First-principles data

bare C54-TiSi2(001), F atom (bonded to Ti of the surface) of reacted CF2 (split into CF (on Si and Ti) and F (on Ti)), coverage 0.64 per nm² | r2SCAN+rVV10 (remark: the thin slab distorts; the surface is metastable, as it has a lower form; other products may be lower) | F(adsorbate)-Ti(surface) bond distance: 1.80 Å | height above the topmost non-hydrogen atom of the adsorbate-free surface: 1.9 Å